Relaxed structures from a DFT study of interstitial F next to interstitial H in GaN (P63mc)

They can include metastable forms and reference structures, such as a clean host or a free molecule. Learned potentials proposed many of the starting structures, and made any amorphous part.

A periodic cell (FGa78HN78), relaxed in HSE06:
158
Lattice="11.1438 -2.7574 5.1846 -1.592 -8.2721 10.3692 6.3679 -5.5148 -10.3692" pbc="T T T"
N 8.004 -6.402 -8.48
Ga 6.382 -7.26 -7.931
N 6.421 -7.229 -6.019
N 9.557 -7.353 -5.827
N 12.735 -7.351 -5.824
N 4.773 -4.598 -5.818
Ga 9.526 -9.182 -5.171
Ga 4.797 -6.463 -5.177
Ga 7.967 -6.426 -5.21
Ga 11.146 -6.436 -5.18
F 5.083 -8.45 -4.41
H 6.621 -9.338 -3.779
N 15.894 -9.165 -3.29
N 9.57 -9.205 -3.213
N 12.74 -9.185 -3.242
N 7.945 -6.457 -3.244
N 4.784 -6.375 -3.187
N 11.136 -6.441 -3.226
N 3.178 -3.663 -3.23
N 6.372 -3.67 -3.229
N 6.501 -9.27 -2.786
Ga 11.172 -10.112 -2.587
Ga 14.331 -10.106 -2.611
Ga 9.545 -7.362 -2.584
Ga 12.734 -7.353 -2.591
Ga 15.911 -7.351 -2.583
Ga 4.772 -4.566 -2.576
Ga 7.952 -4.609 -2.6
Ga 4.742 -10.118 -2.527
Ga 6.36 -7.323 -2.523
Ga 8.111 -10.194 -2.416
N 14.322 -10.102 -0.67
N 3.195 -1.834 -0.656
N 6.372 -12.845 -0.65
N 4.764 -10.115 -0.582
N 11.156 -10.112 -0.631
N 3.189 -7.355 -0.632
N 9.552 -7.358 -0.628
N 6.367 -7.342 -0.579
N 12.735 -7.35 -0.638
N 4.775 -4.584 -0.623
N 7.957 -4.606 -0.641
N 11.144 -4.597 -0.638
N 8.017 -10.138 -0.504
Ga 4.773 -11.954 0.017
Ga 7.975 -11.981 0.047
Ga 11.155 -11.954 0.004
Ga 14.363 -11.948 0.005
Ga 6.379 -9.2 0.018
Ga 12.753 -9.193 -0.009
Ga 4.768 -6.424 0.016
Ga 7.966 -6.434 0.02
Ga 11.147 -6.433 -0.001
Ga 14.331 -6.438 0.001
Ga 3.186 -3.666 -0.011
Ga 6.371 -3.675 -0.001
Ga 9.548 -3.683 -0.009
Ga 1.611 -0.9 -0.048
Ga 9.593 -9.184 0.053
N 12.748 -9.192 1.95
N 1.589 -6.44 1.945
N 3.186 -3.669 1.945
N 9.553 -3.67 1.946
N 9.557 -14.71 1.954
N 4.773 -11.955 1.966
N 7.963 -11.959 1.985
N 11.132 -11.954 1.957
N 14.278 -11.982 1.996
N 3.177 -9.188 1.972
N 6.367 -9.193 1.969
N 9.571 -9.183 1.993
N 4.764 -6.428 1.967
N 7.963 -6.433 1.968
N 11.148 -6.429 1.955
N 6.362 -3.678 1.952
Ga 1.615 -4.609 2.539
Ga 6.369 -12.862 2.602
Ga 9.554 -12.875 2.605
Ga 12.71 -12.88 2.612
Ga 4.773 -10.111 2.597
Ga 7.963 -10.111 2.588
Ga 11.164 -10.119 2.592
Ga 14.343 -10.116 2.589
Ga 3.179 -7.353 2.603
Ga 6.36 -7.353 2.587
Ga 12.741 -7.354 2.585
Ga 9.559 -7.344 2.601
Ga 4.774 -4.592 2.596
Ga 7.957 -4.588 2.578
Ga 11.146 -4.588 2.58
Ga 3.187 -1.831 2.584
Ga 6.37 -1.842 2.591
N 14.33 -15.61 4.524
N 4.771 -10.106 4.55
N 7.951 -10.113 4.536
N 11.157 -10.122 4.539
N 6.35 -7.352 4.536
N 12.737 -7.352 4.546
N 1.547 -4.568 4.534
N 7.944 -4.585 4.522
N 11.144 -4.587 4.538
N 6.371 -12.855 4.551
N 9.552 -12.871 4.556
N 12.727 -12.873 4.566
N 1.591 -10.11 4.552
N 3.165 -7.335 4.556
N 9.549 -7.35 4.554
N 4.75 -4.588 4.551
Ga -0.12 -3.607 4.567
Ga 9.553 -9.215 5.138
Ga 7.936 -6.422 5.145
Ga 9.533 -3.661 5.139
Ga 12.735 -14.708 5.188
Ga 11.142 -11.955 5.194
Ga 4.768 -11.949 5.185
Ga 7.959 -11.947 5.184
Ga 14.316 -11.947 5.204
Ga 3.18 -9.185 5.181
Ga 6.365 -9.189 5.178
Ga 12.74 -9.197 5.172
Ga 1.572 -6.414 5.196
Ga 4.766 -6.429 5.188
Ga 11.145 -6.429 5.164
Ga 6.354 -3.672 5.178
N 12.732 -14.705 7.141
N 7.953 -11.965 7.137
N 11.14 -11.955 7.146
N 3.192 -9.197 7.133
N 6.373 -9.188 7.133
N 9.546 -9.248 7.075
N 4.776 -6.435 7.142
N 7.926 -6.419 7.083
N 11.133 -6.426 7.143
N 1.615 -6.438 7.152
Ga 9.479 -7.41 7.62
Ga 9.547 -12.874 7.777
Ga 12.732 -12.87 7.784
Ga 1.593 -10.101 7.763
Ga 4.785 -10.11 7.773
Ga 7.952 -10.128 7.765
Ga 11.14 -10.117 7.767
Ga 3.2 -7.374 7.78
Ga 6.368 -7.351 7.779
Ga 0.001 -7.33 7.768
N 9.471 -7.457 9.531
N 4.783 -10.113 9.727
N 7.952 -10.128 9.719
N 11.148 -10.113 9.724
N 3.193 -7.362 9.735
N 6.373 -7.35 9.73
Ga 9.546 -9.202 10.33
Ga 11.144 -11.949 10.366
Ga 3.195 -9.198 10.368
Ga 6.372 -9.186 10.362
N 11.143 -11.931 12.321
N 6.361 -9.197 12.318
N 9.557 -9.165 12.295
Ga 7.963 -10.096 12.94

A periodic cell (FGa78HN78, charge +2), relaxed in HSE06:
158
Lattice="11.1438 -2.7574 5.1846 -1.592 -8.2721 10.3692 6.3679 -5.5148 -10.3692" pbc="T T T"
N 7.954 -6.467 -8.361
Ga 6.338 -7.372 -7.739
N 6.36 -7.356 -5.802
N 12.7 -7.361 -5.83
N 9.549 -7.344 -5.809
N 4.773 -4.602 -5.8
Ga 6.376 -9.191 -5.182
Ga 9.568 -9.177 -5.185
Ga 4.772 -6.438 -5.166
Ga 7.953 -6.432 -5.182
Ga 11.132 -6.432 -5.173
N 6.375 -9.203 -3.225
N 9.568 -9.177 -3.233
N 12.74 -9.186 -3.232
N 15.916 -9.192 -3.22
N 4.775 -6.438 -3.219
N 7.955 -6.433 -3.231
N 11.146 -6.43 -3.229
N 3.181 -3.668 -3.219
N 6.366 -3.674 -3.231
Ga 4.784 -10.111 -2.594
Ga 7.984 -10.088 -2.616
Ga 11.155 -10.103 -2.596
Ga 14.319 -10.114 -2.587
Ga 6.369 -7.354 -2.592
Ga 12.729 -7.353 -2.586
Ga 15.887 -7.368 -2.552
Ga 9.553 -7.339 -2.6
Ga 4.778 -4.596 -2.597
Ga 7.952 -4.597 -2.591
F 6.93 -12.549 -1.129
N 11.128 -4.6 -0.653
N 4.78 -10.118 -0.634
N 8.002 -10.058 -0.647
N 11.156 -10.102 -0.636
N 14.329 -10.107 -0.633
N 6.372 -7.366 -0.639
N 3.184 -7.346 -0.634
N 9.558 -7.321 -0.647
N 12.739 -7.347 -0.633
N 4.785 -4.599 -0.646
N 7.954 -4.594 -0.638
N 3.177 -1.831 -0.635
N 5.792 -13.2 -0.543
Ga 11.235 -11.938 0.002
Ga 14.344 -11.936 0.007
Ga 6.376 -9.189 0.016
Ga 12.748 -9.182 0.006
Ga 9.602 -9.12 -0.001
Ga 4.786 -6.435 -0.008
Ga 7.955 -6.428 -0.001
Ga 11.149 -6.431 -0.003
Ga 14.331 -6.442 0.012
Ga 3.204 -3.704 -0.007
Ga 6.368 -3.674 -0.002
Ga 9.542 -3.682 -0.004
Ga 4.51 -11.837 0.131
Ga 8.358 -11.721 0.144
Ga 1.554 -1.207 0.129
N 3.19 -9.197 1.944
N 4.786 -6.432 1.941
N 3.194 -3.67 1.942
N 6.368 -3.675 1.95
N 9.545 -14.7 1.958
N 14.335 -11.954 1.964
N 4.746 -11.937 2.01
N 7.965 -11.948 1.965
N 11.146 -11.946 1.955
N 6.368 -9.198 1.961
N 9.552 -9.199 1.951
N 12.737 -9.193 1.959
N 1.592 -6.433 1.972
N 7.963 -6.437 1.951
N 11.144 -6.445 1.951
N 9.55 -3.678 1.955
Ga 6.351 -12.879 2.588
Ga 9.578 -12.884 2.63
Ga 12.739 -12.867 2.6
Ga 4.774 -10.089 2.629
Ga 7.956 -10.083 2.63
Ga 11.149 -10.107 2.602
Ga 14.328 -10.109 2.597
Ga 3.204 -7.357 2.563
Ga 9.546 -7.358 2.594
Ga 12.738 -7.357 2.597
Ga 6.371 -7.349 2.59
Ga 1.597 -4.576 2.565
Ga 4.781 -4.599 2.587
Ga 7.95 -4.601 2.59
Ga 11.122 -4.622 2.578
Ga 3.202 -1.851 2.625
Ga 6.361 -1.844 2.589
N 14.244 -15.639 4.546
N 6.365 -12.869 4.531
N 1.613 -10.124 4.534
N 3.225 -7.366 4.51
N 6.373 -7.361 4.54
N 9.529 -7.387 4.544
N 11.088 -4.66 4.544
N 1.605 -4.552 4.511
N 4.772 -4.598 4.54
N 7.94 -4.607 4.543
N 9.555 -12.864 4.563
N 12.731 -12.869 4.554
N 4.776 -10.109 4.565
N 7.955 -10.118 4.563
N 11.144 -10.111 4.556
N 12.735 -7.355 4.553
Ga 1.693 -6.376 5.065
Ga 12.663 -14.71 5.189
Ga 4.776 -11.95 5.188
Ga 7.95 -11.956 5.187
Ga 11.144 -11.94 5.2
Ga 14.313 -11.925 5.18
Ga 3.188 -9.189 5.185
Ga 6.365 -9.189 5.194
Ga 9.548 -9.21 5.2
Ga 12.734 -9.193 5.192
Ga 11.107 -6.494 5.182
Ga 4.799 -6.432 5.176
Ga 7.953 -6.443 5.181
Ga 6.357 -3.681 5.184
Ga 9.507 -3.702 5.204
N 1.682 -6.382 7.025
N 12.728 -14.71 7.139
N 7.951 -11.955 7.134
N 3.176 -9.18 7.143
N 6.362 -9.189 7.142
Ga 0.056 -7.32 7.067
N 4.798 -6.426 7.132
N 7.965 -6.431 7.132
N 11.138 -6.435 7.131
N 11.146 -11.943 7.162
N 9.553 -9.199 7.163
Ga 9.541 -12.87 7.763
Ga 12.745 -12.874 7.765
Ga 1.594 -10.104 7.774
Ga 4.772 -10.111 7.775
Ga 7.944 -10.121 7.763
Ga 11.147 -10.108 7.79
Ga 6.383 -7.353 7.77
Ga 3.218 -7.343 7.75
Ga 9.548 -7.348 7.766
H -1.066 -7.966 8.98
N 4.76 -10.105 9.73
N 7.934 -10.122 9.717
N 6.408 -7.359 9.726
N 3.256 -7.341 9.721
N 9.559 -7.334 9.719
N 11.155 -10.102 9.816
Ga 11.146 -12.024 10.294
Ga 9.48 -9.156 10.295
Ga 3.186 -9.185 10.383
Ga 6.352 -9.193 10.363
N 11.136 -11.966 12.291
N 6.356 -9.186 12.317
N 9.532 -9.189 12.291
Ga 7.924 -10.115 12.947

A periodic cell (FGa78HN78, charge +2), relaxed in HSE06:
158
Lattice="11.1438 -2.7574 5.1846 -1.592 -8.2721 10.3692 6.3679 -5.5148 -10.3692" pbc="T T T"
N 7.972 -6.42 -8.409
Ga 6.357 -7.275 -7.838
N 6.303 -7.17 -5.861
N 9.542 -7.368 -5.803
N 12.729 -7.351 -5.811
N 4.74 -4.527 -5.815
Ga 5.959 -8.904 -5.453
Ga 9.71 -9.185 -5.163
Ga 7.973 -6.424 -5.171
Ga 11.143 -6.423 -5.174
Ga 4.684 -6.315 -5.166
N 7.261 -9.894 -4.612
N 9.662 -9.172 -3.224
N 12.761 -9.177 -3.22
N 15.899 -9.161 -3.237
N 7.945 -6.454 -3.219
N 4.717 -6.379 -3.215
N 11.133 -6.423 -3.221
N 3.145 -3.656 -3.214
N 6.363 -3.696 -3.218
F 5.924 -8.948 -2.916
Ga 8.17 -10.217 -2.698
Ga 11.212 -10.124 -2.568
Ga 14.331 -10.098 -2.586
Ga 9.563 -7.348 -2.566
Ga 12.727 -7.341 -2.581
Ga 15.896 -7.324 -2.584
Ga 7.971 -4.576 -2.578
Ga 4.732 -4.53 -2.564
Ga 6.317 -7.068 -2.47
N 7.931 -10.096 -0.753
N 6.348 -12.859 -0.63
N 4.731 -10.116 -0.593
N 11.13 -10.109 -0.622
N 14.303 -10.091 -0.619
N 3.17 -7.347 -0.611
N 6.353 -7.315 -0.596
N 9.538 -7.343 -0.625
N 12.715 -7.34 -0.626
N 4.759 -4.583 -0.614
N 7.954 -4.592 -0.628
N 11.133 -4.589 -0.626
N 3.179 -1.839 -0.617
Ga 4.761 -11.964 0.037
Ga 7.94 -11.937 -0.021
Ga 11.097 -11.945 0.016
Ga 14.19 -11.925 0.013
Ga 6.354 -9.185 -0.035
Ga 9.529 -9.183 -0.014
Ga 12.7 -9.166 0.023
Ga 4.744 -6.412 0.042
Ga 7.969 -6.417 0.04
Ga 11.129 -6.425 0.021
Ga 14.286 -6.398 0.017
Ga 3.17 -3.67 0.038
Ga 6.362 -3.673 0.014
Ga 9.546 -3.673 0.011
Ga 1.598 -0.911 0.006
N 7.942 -11.933 1.935
N 6.363 -9.193 1.921
N 9.529 -9.184 1.943
N 9.542 -14.708 1.972
N 4.767 -11.954 1.973
N 11.097 -11.935 1.963
N 14.238 -11.926 1.965
N 3.175 -9.202 1.973
N 12.708 -9.175 1.975
N 1.595 -6.435 1.997
N 4.776 -6.434 1.974
N 7.96 -6.428 1.977
N 11.129 -6.427 1.975
N 3.172 -3.69 2.008
N 6.369 -3.672 1.961
N 9.552 -3.671 1.964
Ga 6.367 -12.854 2.601
Ga 9.518 -12.864 2.596
Ga 12.648 -12.865 2.614
Ga 4.781 -10.113 2.591
Ga 7.948 -10.104 2.591
Ga 11.115 -10.1 2.603
Ga 14.282 -10.087 2.627
Ga 3.203 -7.373 2.596
Ga 6.371 -7.362 2.592
Ga 9.547 -7.352 2.611
Ga 12.711 -7.34 2.624
Ga 1.591 -4.612 2.638
Ga 4.795 -4.6 2.604
Ga 7.957 -4.59 2.601
Ga 11.135 -4.598 2.619
Ga 3.181 -1.84 2.61
Ga 6.358 -1.839 2.606
Ga 15.628 -12.962 2.722
N 14.318 -15.612 4.546
N 4.809 -10.141 4.543
N 7.964 -10.114 4.544
N 3.289 -7.455 4.534
N 6.393 -7.372 4.543
N 4.858 -4.622 4.547
N 7.981 -4.593 4.547
N 6.375 -12.874 4.556
N 9.539 -12.867 4.55
N 12.713 -12.861 4.559
N 1.577 -10.086 4.563
N 11.139 -10.106 4.56
N 9.562 -7.351 4.576
N 12.726 -7.347 4.587
N 11.145 -4.595 4.582
N 1.818 -4.778 4.684
Ga 12.721 -14.697 5.196
Ga 4.784 -11.958 5.193
Ga 7.958 -11.944 5.191
Ga 11.122 -11.942 5.199
Ga 14.285 -11.936 5.228
Ga 3.223 -9.266 5.196
Ga 6.379 -9.201 5.19
Ga 9.546 -9.197 5.188
Ga 12.719 -9.185 5.214
Ga 1.717 -6.667 5.192
Ga 4.819 -6.456 5.192
Ga 7.96 -6.428 5.174
Ga 11.143 -6.43 5.222
Ga 6.412 -3.671 5.196
Ga 9.548 -3.663 5.181
H 0.288 -5.177 5.954
N 12.718 -14.69 7.146
N 7.957 -11.949 7.146
N 3.197 -9.238 7.148
N 6.368 -9.199 7.146
N 9.546 -9.198 7.149
N 1.644 -6.55 7.146
N 4.778 -6.441 7.145
N 7.932 -6.416 7.129
N 11.133 -11.939 7.152
N 11.134 -6.422 7.239
Ga 9.487 -7.365 7.725
Ga 9.549 -12.863 7.79
Ga 12.72 -12.86 7.795
Ga 1.579 -10.1 7.798
Ga 4.788 -10.13 7.793
Ga 7.952 -10.115 7.786
Ga 11.139 -10.111 7.792
Ga 0.002 -7.363 7.802
Ga 3.233 -7.422 7.807
Ga 6.359 -7.363 7.777
N 4.768 -10.113 9.744
N 7.951 -10.105 9.743
N 3.162 -7.361 9.746
N 6.301 -7.359 9.731
N 9.388 -7.344 9.697
N 11.149 -10.091 9.755
Ga 11.122 -11.95 10.391
Ga 3.177 -9.197 10.391
Ga 6.348 -9.192 10.38
Ga 9.529 -9.19 10.363
N 11.126 -11.943 12.344
N 6.359 -9.182 12.334
N 9.563 -9.156 12.323
Ga 7.936 -10.124 12.968

A periodic cell (FGa78HN78), relaxed in HSE06:
158
Lattice="11.1438 -2.7574 5.1846 -1.592 -8.2721 10.3692 6.3679 -5.5148 -10.3692" pbc="T T T"
N 7.958 -6.438 -8.412
Ga 6.366 -7.353 -7.787
N 6.36 -7.353 -5.815
N 9.545 -7.356 -5.817
N 12.728 -7.356 -5.822
N 4.777 -4.572 -5.841
Ga 6.368 -9.212 -5.329
Ga 4.769 -6.401 -5.198
Ga 7.955 -6.44 -5.187
Ga 11.14 -6.436 -5.184
N 6.409 -9.851 -3.519
N 4.733 -6.253 -3.273
N 9.563 -9.193 -3.233
N 12.741 -9.19 -3.228
N 15.921 -9.193 -3.226
N 7.961 -6.43 -3.224
N 11.134 -6.438 -3.229
N 6.389 -3.658 -3.235
N 3.148 -3.625 -3.245
Ga 4.698 -10.196 -2.591
Ga 8.051 -10.192 -2.577
Ga 11.16 -10.116 -2.594
Ga 14.332 -10.113 -2.594
Ga 9.553 -7.361 -2.573
Ga 12.735 -7.353 -2.594
Ga 15.915 -7.348 -2.6
Ga 4.738 -4.475 -2.6
Ga 7.991 -4.549 -2.59
Ga 6.323 -6.929 -2.421
F 5.194 -8.359 -2.19
N 6.368 -12.879 -0.64
N 4.765 -10.181 -0.609
N 7.955 -10.094 -0.649
N 11.144 -10.108 -0.64
N 14.335 -10.11 -0.641
N 12.744 -7.354 -0.641
N 3.195 -7.348 -0.637
N 9.567 -7.343 -0.626
N 4.777 -4.568 -0.644
N 7.977 -4.571 -0.639
N 11.151 -4.593 -0.641
N 3.184 -1.828 -0.643
N 6.437 -7.226 -0.511
Ga 4.77 -11.983 0.016
Ga 14.317 -11.96 -0.021
Ga 7.951 -11.948 -0.006
Ga 11.141 -11.95 -0.006
Ga 6.343 -9.157 -0.042
Ga 9.555 -9.184 0.005
Ga 12.743 -9.194 0.005
Ga 4.762 -6.401 0.038
Ga 11.163 -6.432 0.004
Ga 14.326 -6.421 -0.011
Ga 3.184 -3.663 -0.006
Ga 6.374 -3.668 0.004
Ga 1.592 -0.924 0.001
Ga 8.028 -6.382 0.075
N 11.121 -11.953 1.945
N 14.266 -11.987 1.912
N 7.95 -11.949 1.947
N 3.187 -9.198 1.942
N 6.367 -9.185 1.928
N 1.596 -6.449 1.935
N 3.193 -3.67 1.942
N 9.543 -14.709 1.955
N 4.777 -11.964 1.964
N 9.555 -9.194 1.953
N 12.75 -9.199 1.955
N 4.77 -6.425 1.977
N 7.984 -6.429 2.006
N 11.149 -6.443 1.956
N 6.368 -3.683 1.957
N 9.542 -3.707 1.953
Ga 6.366 -12.873 2.595
Ga 9.54 -12.868 2.586
Ga 12.706 -12.881 2.576
Ga 4.782 -10.114 2.571
Ga 7.954 -10.107 2.574
Ga 11.155 -10.117 2.581
Ga 14.379 -10.128 2.581
Ga 3.186 -7.365 2.582
Ga 6.372 -7.353 2.581
Ga 9.568 -7.361 2.608
Ga 12.742 -7.361 2.588
Ga 1.613 -4.612 2.553
Ga 4.775 -4.59 2.601
Ga 7.956 -4.596 2.613
Ga 11.142 -4.607 2.592
Ga 3.18 -1.841 2.593
Ga 6.356 -1.844 2.593
N 9.551 -12.873 4.541
N 12.732 -12.873 4.535
N 1.595 -10.101 4.535
N 4.787 -10.113 4.529
N 7.961 -10.115 4.53
N 11.148 -10.118 4.534
N 3.206 -7.371 4.533
N 6.374 -7.357 4.536
N 12.743 -7.354 4.544
N 1.629 -4.62 4.487
N 11.144 -4.6 4.547
N 14.315 -15.646 4.551
N 6.37 -12.876 4.551
N 9.561 -7.36 4.556
N 4.782 -4.595 4.552
N 7.957 -4.596 4.558
Ga 12.732 -14.708 5.178
Ga 11.147 -11.954 5.175
Ga 14.336 -11.961 5.168
Ga 4.781 -11.943 5.175
Ga 7.964 -11.949 5.171
Ga 3.197 -9.203 5.175
Ga 6.373 -9.193 5.17
Ga 9.558 -9.204 5.168
Ga 12.743 -9.203 5.167
Ga 1.627 -6.459 5.161
Ga 4.786 -6.438 5.176
Ga 7.96 -6.438 5.173
Ga 11.151 -6.438 5.182
Ga 3.183 -3.685 5.175
Ga 6.369 -3.675 5.19
Ga 9.55 -3.687 5.19
H 0.108 -5.277 6.481
N 12.73 -14.706 7.131
N 11.146 -11.952 7.13
N 7.978 -11.944 7.125
N 3.203 -9.219 7.129
N 6.38 -9.188 7.124
N 9.558 -9.204 7.117
N 1.643 -6.524 7.134
N 4.785 -6.437 7.13
N 7.958 -6.43 7.121
N 11.15 -6.438 7.137
Ga 9.541 -7.365 7.736
Ga 9.562 -12.87 7.775
Ga 12.74 -12.867 7.766
Ga 1.583 -10.083 7.773
Ga 4.797 -10.102 7.776
Ga 7.967 -10.105 7.763
Ga 11.149 -10.113 7.766
Ga -0.005 -7.382 7.778
Ga 3.219 -7.396 7.777
Ga 6.375 -7.353 7.764
N 4.775 -10.105 9.729
N 7.951 -10.113 9.713
N 11.15 -10.104 9.723
N 3.182 -7.353 9.73
N 6.355 -7.359 9.711
N 9.524 -7.372 9.672
Ga 9.533 -9.204 10.35
Ga 7.973 -11.938 10.372
Ga 11.149 -11.943 10.363
Ga 3.183 -9.189 10.371
Ga 6.365 -9.19 10.366
N 11.133 -11.958 12.315
N 9.509 -9.286 12.309
N 6.352 -9.211 12.319
Ga 7.931 -10.152 12.966

A periodic cell (FGa78HN78, charge +1, net moment 1 μB), relaxed in HSE06:
158
Lattice="11.1438 -2.7574 5.1846 -1.592 -8.2721 10.3692 6.3679 -5.5148 -10.3692" pbc="T T T"
N 8.004 -6.402 -8.481
Ga 6.38 -7.263 -7.932
N 6.421 -7.229 -6.02
N 9.558 -7.353 -5.828
N 12.736 -7.351 -5.825
N 4.773 -4.599 -5.819
Ga 9.527 -9.182 -5.171
Ga 4.799 -6.462 -5.176
Ga 7.969 -6.425 -5.209
Ga 11.147 -6.435 -5.18
F 5.083 -8.449 -4.411
H 6.62 -9.338 -3.779
N 15.894 -9.166 -3.291
N 9.57 -9.205 -3.214
N 12.739 -9.186 -3.244
N 7.945 -6.457 -3.245
N 4.784 -6.374 -3.189
N 11.136 -6.442 -3.228
N 3.178 -3.663 -3.232
N 6.372 -3.671 -3.23
N 6.5 -9.271 -2.785
Ga 11.172 -10.113 -2.588
Ga 14.33 -10.108 -2.612
Ga 9.544 -7.364 -2.584
Ga 12.733 -7.355 -2.592
Ga 15.909 -7.353 -2.583
Ga 4.77 -4.566 -2.575
Ga 7.952 -4.611 -2.599
Ga 4.742 -10.12 -2.528
Ga 6.359 -7.325 -2.523
Ga 8.11 -10.196 -2.418
N 6.373 -12.845 -0.651
N 14.322 -10.102 -0.672
N 3.196 -1.834 -0.657
N 4.764 -10.115 -0.583
N 11.157 -10.111 -0.633
N 3.189 -7.355 -0.634
N 9.553 -7.357 -0.629
N 6.367 -7.342 -0.581
N 12.736 -7.35 -0.64
N 4.775 -4.584 -0.624
N 7.958 -4.606 -0.643
N 11.145 -4.597 -0.64
N 8.018 -10.138 -0.505
Ga 4.775 -11.953 0.017
Ga 7.977 -11.98 0.047
Ga 11.157 -11.953 0.004
Ga 14.366 -11.948 0.005
Ga 3.174 -9.188 0.02
Ga 6.381 -9.198 0.017
Ga 12.755 -9.191 -0.009
Ga 4.769 -6.422 0.017
Ga 7.967 -6.432 0.02
Ga 11.149 -6.431 -0.001
Ga 14.333 -6.435 0.001
Ga 3.187 -3.664 -0.01
Ga 6.372 -3.674 -0.001
Ga 9.549 -3.682 -0.009
Ga 1.613 -0.9 -0.049
Ga 9.595 -9.182 0.052
N 12.748 -9.192 1.948
N 1.589 -6.441 1.943
N 3.186 -3.669 1.944
N 9.553 -3.671 1.945
N 9.557 -14.71 1.953
N 4.773 -11.955 1.965
N 7.963 -11.959 1.984
N 11.132 -11.954 1.956
N 14.278 -11.982 1.994
N 3.177 -9.188 1.971
N 6.367 -9.194 1.967
N 9.571 -9.184 1.991
N 4.764 -6.429 1.966
N 7.963 -6.433 1.966
N 11.148 -6.429 1.953
N 6.362 -3.678 1.95
Ga 1.614 -4.61 2.539
Ga 6.368 -12.864 2.602
Ga 9.553 -12.877 2.605
Ga 12.71 -12.882 2.612
Ga 4.772 -10.113 2.597
Ga 7.962 -10.113 2.588
Ga 11.163 -10.121 2.592
Ga 14.341 -10.119 2.59
Ga 3.178 -7.354 2.604
Ga 6.359 -7.354 2.587
Ga 12.74 -7.355 2.586
Ga 9.558 -7.345 2.601
Ga 4.773 -4.593 2.597
Ga 7.956 -4.589 2.577
Ga 11.145 -4.589 2.58
Ga 3.186 -1.833 2.584
Ga 6.369 -1.844 2.591
N 14.331 -15.61 4.523
N 6.371 -12.856 4.55
N 4.771 -10.106 4.548
N 7.951 -10.114 4.535
N 11.158 -10.122 4.537
N 6.35 -7.352 4.534
N 12.737 -7.352 4.544
N 1.548 -4.568 4.533
N 4.751 -4.588 4.55
N 7.944 -4.585 4.52
N 11.145 -4.586 4.537
N 9.552 -12.871 4.555
N 12.727 -12.873 4.564
N 1.591 -10.11 4.55
N 3.165 -7.335 4.555
N 9.549 -7.35 4.552
Ga -0.118 -3.607 4.568
Ga 9.555 -9.213 5.138
Ga 7.938 -6.421 5.144
Ga 9.534 -3.66 5.139
Ga 12.737 -14.708 5.188
Ga 11.143 -11.953 5.195
Ga 4.77 -11.947 5.186
Ga 7.961 -11.945 5.184
Ga 3.181 -9.182 5.181
Ga 6.366 -9.187 5.179
Ga 12.741 -9.195 5.173
Ga 1.573 -6.413 5.196
Ga 4.767 -6.428 5.188
Ga 11.147 -6.428 5.164
Ga 6.355 -3.672 5.177
N 12.732 -14.705 7.14
N 7.952 -11.966 7.135
N 11.14 -11.955 7.144
N 3.192 -9.198 7.132
N 6.372 -9.189 7.131
N 9.546 -9.248 7.073
N 4.776 -6.435 7.141
N 7.926 -6.419 7.081
N 11.133 -6.427 7.141
N 1.615 -6.439 7.151
Ga 9.478 -7.412 7.62
Ga 9.547 -12.876 7.777
Ga 12.73 -12.872 7.784
Ga 1.592 -10.102 7.763
Ga 4.784 -10.111 7.774
Ga 7.951 -10.129 7.765
Ga 11.139 -10.118 7.768
Ga 3.199 -7.375 7.78
Ga 6.367 -7.352 7.778
Ga 0 -7.331 7.768
N 9.471 -7.457 9.531
N 4.783 -10.113 9.726
N 7.952 -10.128 9.718
N 11.149 -10.113 9.723
N 3.193 -7.362 9.734
N 6.373 -7.35 9.728
Ga 9.547 -9.201 10.33
Ga 11.145 -11.947 10.366
Ga 3.197 -9.197 10.368
Ga 6.373 -9.185 10.363
N 11.143 -11.931 12.32
N 6.361 -9.198 12.317
N 9.557 -9.165 12.294
Ga 7.963 -10.098 12.939
